DFT results

1. CoSn2 (I4/mcm): PBEsol electrical resistivity at 300 K 13.2 micro-ohm cm
2. hexagonal ZrTaAlC (P6_3mc): r²SCAN electrical resistivity at 300 K 18.5 micro-ohm cm
3. tetragonal ZrRuAg2 (P4/mmm): r²SCAN electrical resistivity at 300 K 15.4 micro-ohm cm
4. tetragonal Mg2Sc2Au2AgZn (P-4m2): PBEsol electrical resistivity at 300 K 19.6 micro-ohm cm
5. hexagonal BaGaSi (P-6m2): PBEsol electrical resistivity at 300 K 126.1 micro-ohm cm
6. tetragonal Ti3Ru (P4/mmm): PBEsol electrical resistivity at 300 K 36.1 micro-ohm cm
7. WHfSi2 (P21/m): PBEsol electrical resistivity at 300 K 60.2 micro-ohm cm
8. trigonal Ta5MoCN5 (P3m1): PBEsol electrical resistivity at 300 K 40.3 micro-ohm cm
9. orthorhombic Ti2W2CN3 (Pmm2): r²SCAN electrical resistivity at 300 K 87.1 micro-ohm cm
10. monoclinic AuTe2S (Cm): r²SCAN electrical resistivity at 300 K 64.1 micro-ohm cm
11. tetragonal BaMg2AgZn (I4mm): PBEsol electrical resistivity at 300 K 20.4 micro-ohm cm
12. cubic Sc6Al2CN (Fm-3m): PBEsol electrical resistivity at 300 K 22.0 micro-ohm cm
13. cubic TiTaNbRh (F-43m), lattice parameters set to TiTaMoRh values: r²SCAN electrical resistivity at 300 K 23.4 micro-ohm cm
14. tetragonal Ti5Cu (P4/mmm): PBEsol electrical resistivity at 300 K 71.5 micro-ohm cm
15. hexagonal Ti2NbAl3 (P-6m2): r²SCAN electrical resistivity at 300 K 47.4 micro-ohm cm
16. cubic Cu6SnSb (Fm-3m), lattice parameters set to Rh6SnSb values: PBEsol electrical resistivity at 300 K 10.4 micro-ohm cm